compound; symmetry; case; functional; result
BaSrHfSnO6; Pmmm; -; HSE06@PBE; theoretical band gap 5.29 eV
Ca2CrGaO5; Ima2; -; PBE+U; highest spin moment of any atom 2.880 μB
antifluorite Li2Se; Fm-3m; -; GGA-PBE; "lowest zone-centre optic mode frequency (negative when imaginary) 268.7 cm⁻¹; mean high-frequency relative permittivity 4.335; static refractive index n(0) averaged over directions 2.082; birefringence (ne − no) 0.000"
PbHgSe2; -; 2D sheet; r²SCAN; lowest zone-centre optic mode frequency (negative when imaginary) 11.14 cm⁻¹